First-principles data

When Gd$_{2}$OCl$_{4}$ (space group #11) is calculated with r²SCAN+rVV10, the calculated direct gap E$_{g}$^dir is 3.32 eV.